Computed values

At the PBEsol level, Al$_2$CO (R$\bar{3}$m) (at 3 GPa) shows an atomic volume of 10 Å³ per atom. According to PBEsol, Si$_2$SeS$_3$ (C2) has an atomic volume of 23 Å³ per atom. At the PBEsol level, Cs$_2$O$_8$IBr (I$\bar{4}$m2) (+1% biaxial strain in the (001) plane) shows an atomic volume of 21 Å³ per atom. At the r²SCAN level, As1 F1 Mg1 O4 Sr1 (C2/c, no. 15) shows an atomic volume of 13 Å³ per atom. According to PET-OMat-S (machine-learned potential), IrRh7 (Fm-3m) has an atomic volume of 14 Å³ per atom. According to AM05, Mg3ZnO4 (Cmmm) has an atomic volume of 10 Å³ per atom. At the r²SCAN level, TiTa$_2$Mo intermetallic (P4/mmm) shows an atomic volume of 17 Å³ per atom. At the HSE06 level, MnCo2AuN (#123) shows an atomic volume of 12 Å³ per atom.